{"compound": "α-quartz germania", "space_group": "P3121, trigonal", "system": "point defect Au_Ge", "method": "DFT-HSE06", "zero phonon line (electron capture at charge 0) [eV]": 3.24, "relaxation energy (electron capture at charge 0) [eV]": 0.98, "mean phonon energy (electron capture at charge 0) [meV]": 72, "lower bound on the Huang Rhys factor (electron capture at charge 0)": 13.7, "classical barrier to nonradiative capture (electron capture at charge 0) [eV]": 1.29, "emission peak if radiative (electron capture at charge 0) [eV]": 2.25}
{"compound": "cristobalite-like germanium diselenide", "space_group": "I-42d, tetragonal", "system": "point defect Pt_Ge", "method": "r²SCAN+rVV10 with HSE06 band edges", "remark": "a lower state may be missing", "zero phonon line (electron capture at charge 0) [eV]": 1.32, "relaxation energy (electron capture at charge 0) [eV]": 0.20, "mean phonon energy (electron capture at charge 0) [meV]": 23, "lower bound on the Huang Rhys factor (electron capture at charge 0)": 8.7, "classical barrier to nonradiative capture (electron capture at charge 0) [eV]": 1.60, "emission width at 300 K (electron capture at charge 0) [eV]": 0.25}
{"compound": "GaAl3P4", "space_group": "P-43m, cubic", "system": "point defect K_Ga, ordered alloy", "method": "DFT-HSE06", "zero phonon line (electron capture at charge -1) [eV]": 0.96, "relaxation energy (electron capture at charge -1) [eV]": 0.19, "mean phonon energy (electron capture at charge -1) [meV]": 42, "lower bound on the Huang Rhys factor (electron capture at charge -1)": 4.6, "classical barrier to nonradiative capture (electron capture at charge -1) [eV]": 0.76, "emission peak if radiative (electron capture at charge -1) [eV]": 0.77}